Task: estimate the r2SCAN+SOC result for a (10-10)-oriented surface of magnesium germanide (Mg2Ge) (P-62m) (film thickness 18.5 Å).
Answer: surface energy per unit area 0.88 J/m2

Q: What does PBEsol give for the (110) surface of MnFe2Ni3 (Amm2) (4.9 Å film)?
A: The surface energy per unit area is 2.70 J/m2.

Q: What does PET-OMat-S (machine-learned potential) give for a (010)-oriented surface of Ag2 Cr2 Mn1 S6 (C2/m) (film thickness 10.2 Å)?
A: The surface energy per unit area is 0.49 J/m2.

Task: estimate the PBEsol result for a (110)-oriented surface of Au1 Ca1 Sc1 Te3 (P2_1/m) (film thickness 10.9 Å).
Answer: surface energy per unit area 0.51 J/m2

Q: What does r2SCAN+SOC give for a (110)-oriented surface of Ca3 Se4 Sn1 (P4/mmm) (film thickness 14.7 Å)?
A: The surface energy per unit area is 0.39 J/m2.

Task: estimate the PBEsol result for a (001)-oriented surface of Rh1 Sc3 (Pnma) (film thickness 9.0 Å).
Answer: surface energy per unit area 1.51 J/m2

Q: What does r²SCAN give for a (010)-oriented surface of magnesium sesquicarbide (Mg2C3) (C2/m) (film thickness 11.6 Å)?
A: The surface energy per unit area is 0.77 J/m2.

Q: What does r2SCAN+SOC give for the (10-11) surface of TaW2Mo2 (R-3m) (11.2 Å film)?
A: The surface energy per unit area is 3.85 J/m2.

Task: estimate the LDA result for a (001)-oriented surface of Ca3 In1 Mg1 (Cmcm) (film thickness 8.2 Å) (remark: doubtful: it includes the strain energy of another functional's geometry).
Answer: surface energy per unit area 0.69 J/m2

Q: What does HSE06 give for a (110)-oriented surface of Co4 Fe1 Ge1 (C2/m) (film thickness 12.6 Å) (remark: doubtful: it includes the strain energy of another functional's geometry)?
A: The surface energy per unit area is 1.67 J/m2.

Task: estimate the r2SCAN+SOC result for a (100)-oriented surface of Ge2 Ir1 La1 Si1 (I4mm) (film thickness 8.8 Å).
Answer: surface energy per unit area 1.14 J/m2

Task: estimate the HSE06 result for a (110)-oriented surface of Ba2 Mg1 Sr1 (P4mm) (film thickness 15.0 Å) (remark: doubtful: it includes the strain energy of another functional's geometry).
Answer: surface energy per unit area 0.35 J/m2

Task: estimate the SevenNet-0 (machine-learned potential) result for a (001)-oriented surface of Co4 Ni1 (Immm) (film thickness 18.3 Å).
Answer: surface energy per unit area 2.18 J/m2

Q: What does N12 give for a (010)-oriented surface of Al1 Co6 Ga5 (Cmmm) (film thickness 12.0 Å) (remark: doubtful: it includes the strain energy of another functional's geometry)?
A: The surface energy per unit area is 1.81 J/m2.

Task: estimate the vdW-DF2 result for a (100)-oriented surface of niobium dioxide (NbO2) (P-1) (film thickness 8.3 Å) (remark: doubtful: it includes the strain energy of another functional's geometry).
Answer: surface energy per unit area 0.93 J/m2

Q: What does r²SCAN give for the (100) surface of B11 TiAu (P4/nmm) (9.9 Å film)?
A: The surface energy per unit area is 2.00 J/m2.